Relaxed structures from a DFT study of the reaction SiH2Cl2* → SiH2Cl* + Cl* on Ni/Si-terminated NiSi(111) precovered with 6.9 Cl per nm²

They can include metastable forms and reference structures, such as a clean host or a free molecule. Learned potentials proposed many of the starting structures, and made any amorphous part.

A slab (Cl8Ni42Si48), relaxed in rev-vdW-DF2 with the first 51 atoms held:
98
Lattice="12.2077 0 0 -3.6401 9.4845 0 0 0 27.5" pbc="T T F"
Si 10.925 0.632 6
Si 5.643 3.794 6
Si 0.36 6.955 6
Ni 10.224 2.833 6.214
Ni 4.942 5.995 6.214
Ni -0.341 9.156 6.214
Si 5.426 0.475 6.349
Si 0.144 3.637 6.349
Si 7.069 6.798 6.349
Si 1.746 1.488 6.425
Si 8.671 4.65 6.425
Si 3.389 7.811 6.425
Ni 3.874 2.291 6.56
Ni -1.409 5.453 6.56
Ni 5.516 8.614 6.56
Si 8.455 1.331 6.774
Si 3.172 4.492 6.774
Si -2.11 7.654 6.774
Ni 6.365 2.25 7.511
Ni 1.083 5.412 7.511
Ni 8.008 8.573 7.511
Ni -0.119 1.743 7.78
Ni 6.806 4.905 7.78
Ni 1.523 8.066 7.78
Si 9.998 2.662 8.517
Si 4.716 5.824 8.517
Si -0.567 8.985 8.517
Ni 2.372 1.702 8.731
Ni 9.297 4.863 8.731
Ni 4.015 8.025 8.731
Si 6.102 0.357 8.942
Si 4.499 2.505 8.866
Si 0.82 3.518 8.942
Si -0.783 5.667 8.866
Si 7.745 6.68 8.942
Si 6.142 8.828 8.866
Ni 8.229 1.16 9.077
Ni 2.947 4.321 9.077
Ni -2.336 7.483 9.077
Si 0.603 0.2 9.291
Si 7.528 3.361 9.291
Si 2.246 6.522 9.291
Ni 10.721 1.119 10.028
Ni 5.438 4.28 10.028
Ni 0.156 7.441 10.028
Ni 4.236 0.612 10.296
Ni -1.046 3.773 10.296
Ni 5.879 6.934 10.296
Si 2.147 1.531 11.033
Si 9.072 4.692 11.033
Si 3.789 7.854 11.033
Ni 6.724 0.606 11.229
Ni 8.366 6.907 11.187
Ni 1.421 3.751 11.272
Si 8.86 1.38 11.418
Si 5.153 2.406 11.401
Si 3.566 4.553 11.416
Si -0.126 5.56 11.397
Si -1.709 7.691 11.418
Ni 0.394 0.001 11.538
Si 6.802 8.717 11.457
Ni 7.314 3.214 11.585
Ni 2.036 6.373 11.574
Si -0.331 2.212 11.778
Si 6.608 5.411 11.764
Si 1.339 8.569 11.764
Ni 9.693 3.112 12.749
Ni -0.843 9.417 12.727
Ni 3.298 2.631 12.833
Ni -1.999 5.79 12.832
Ni 4.416 6.27 12.78
Ni 4.934 8.95 12.863
Si 8.213 6.697 13.534
Si 6.572 0.343 13.57
Ni 5.728 2.495 13.581
Si 1.27 3.409 13.636
Ni 0.483 5.628 13.558
Ni 7.421 8.884 13.641
Si 0.904 0.289 13.873
Ni 6.445 5.048 13.905
Ni 1.161 8.214 13.92
Ni -0.562 1.937 13.951
Si 7.8 3.132 13.996
Si 2.53 6.332 14.012
Si -0.998 7.415 14.096
Si 9.502 1.099 14.203
Si 4.266 4.262 14.156
Si 4.165 0.982 14.274
Si -1.101 4.178 14.266
Si 5.862 7.316 14.28
Cl 7.593 4.292 15.855
Cl 2.259 7.432 15.907
Cl -1.605 7.541 16.107
Cl 3.829 4.33 16.216
Cl 3.828 1.007 16.317
Cl 9.045 1.168 16.263
Cl -1.225 4.131 16.338
Cl 5.699 7.319 16.346
